Simulation summary

crystal, space group, experimental value, theory, result
half-Heusler CoSbTi, F-43m, -, r2SCAN meta-GGA, density 7.57 g/cm³; energy above competing phases -280 meV/atom; cohesive energy 4.64 eV/atom
Al5As2, P-4m2, -, r2SCAN meta-GGA, density 3.40 g/cm³; energy above competing phases 130 meV/atom; cohesive energy 3.61 eV/atom; states at Fermi level 0.28 per eV per atom
rhombohedral Ba4Bi2O12PbSb, R-3, -, r2SCAN meta-GGA, density 7.72 g/cm³; cohesive energy 4.69 eV/atom; states at Fermi level 0.145 per eV per atom
CoNiB2, Amm2, -, r2SCAN meta-GGA, density 7.41 g/cm³; energy above competing phases 18 meV/atom; cohesive energy 5.69 eV/atom; states at Fermi level 0.28 per eV per atom
La3RhAu5In3, P3m1, -, r2SCAN meta-GGA, density 10.87 g/cm³; energy above competing phases 59 meV/atom; cohesive energy 4.19 eV/atom; states at Fermi level 0.61 per eV per atom
monoclinic Cu2NiO8V2, P2_1/c, -, r2SCAN meta-GGA, density 4.91 g/cm³; energy above competing phases 20 meV/atom; cohesive energy 5.21 eV/atom
monoclinic FeO8SbTi2, C2/m, -, r2SCAN+U, density 5.15 g/cm³; energy above competing phases 5 meV/atom
SrPb(BO3)2, R-3, -, r2SCAN+rVV10, density 5.48 g/cm³; energy above competing phases 0 meV/atom; cohesive energy 5.82 eV/atom
cubic B6Ca, Pm-3m, density = 2.43 g/cm³ (theoretical density), r2SCAN meta-GGA, density 2.46 g/cm³; energy above competing phases -144 meV/atom; cohesive energy 6.08 eV/atom; states at Fermi level 0.02 per eV per atom
Cs2Hf(O2)F4, C2, -, r2SCAN+rVV10, density 5.19 g/cm³; energy above competing phases 146 meV/atom; cohesive energy 4.98 eV/atom
triclinic Ba2O16Te7, P1, -, r2SCAN meta-GGA, density 5.17 g/cm³; energy above competing phases 71 meV/atom; cohesive energy 4.05 eV/atom
Sr2Pr3As4Br, R-3m, -, r2SCAN+rVV10, density 5.50 g/cm³; energy above competing phases 16 meV/atom
tetragonal Bi2La4O3, P4_2/nnm, -, r2SCAN+rVV10, density 7.57 g/cm³; energy above competing phases 55 meV/atom; cohesive energy 6.00 eV/atom; states at Fermi level 0.31 per eV per atom
bcc F6S, Im-3m, F6S (phase not stated): density = 2.51 g/cm³ (solid), optB86b-vdW, density 2.46 g/cm³; energy above competing phases 9 meV/atom
rhombohedral O3SnTi, R-3c, -, r2SCAN+rVV10, density 6.02 g/cm³; cohesive energy 5.82 eV/atom
rock-salt PSn, Fm-3m, "density = 5.86 g/cm³ (NaCl type, high-pressure phase quenched to ambient, powder X-ray diffraction)", GGA-PBEsol, density 5.93 g/cm³; energy above competing phases 5 meV/atom; states at Fermi level 0.31 per eV per atom